Simulation summary

Task: estimate the PET-OMat-S (machine-learned potential) result for MgCdHfGeO6 in No. 146.
Answer: volume 11.4 A^3/atom

Task: estimate the EAM (force field) result for L11 NiCu in No. 166.
Answer: volume 11.3 A^3/atom